Simulation summary

trigonal NbW3S5Te3 (space group P3m1), N dopant on a S site (NS) (site 3 of 5), 1/15 substitution
functional: rev-vdW-DF2
remark: doubtful
near-Fermi-level density of states (DOS, window half-width ≈ 0.4 eV): 0.374 states/eV per atom

trigonal Ti6CN (space group P-31c)
functional: HSEsol
near-Fermi-level density of states (DOS, window half-width ≈ 0.4 eV): 0.552 states/eV per atom

orthorhombic Nb2Mo3Si10 (space group Fmmm), neutral Mo on the Nb site (MoNb), simulation box of 45 atoms
functional: r2SCAN meta-GGA
near-Fermi-level density of states (DOS, window half-width ≈ 0.4 eV): 0.232 states/eV per atom

monoclinic CsKMgPb (space group Pm), Ga dopant on a Pb site (GaPb), 1/12 substitution
functional: DFT (PBEsol)
near-Fermi-level density of states (DOS, window half-width ≈ 0.4 eV): 0.509 states/eV per atom

orthorhombic Ta15Nb (space group Cmmm), Ti dopant on a Ta site (TiTa) (site 2 of 7), 1/45 substitution
functional: DFT (PBEsol)
near-Fermi-level density of states (DOS, window half-width ≈ 0.4 eV): 1.345 states/eV per atom

orthorhombic ruthenium diboride, Si dopant on a Ru site (SiRu), doped with 6.25% silicon
functional: HSE06 hybrid DFT
near-Fermi-level density of states (DOS, window half-width ≈ 0.4 eV): 0.162 states/eV per atom

rhombohedral Ca2RhPt3 (space group R-3m), neutral H interstitial (H(i)), simulation box of 24 atoms
functional: r2SCAN+SOC
near-Fermi-level density of states (DOS, window half-width ≈ 0.4 eV): 0.501 states/eV per atom

Sc3Ga (space group Pm-3m), neutral C interstitial, 32-atom cell
functional: DFT (PBEsol)
near-Fermi-level density of states (DOS, window half-width ≈ 0.4 eV): 1.164 states/eV per atom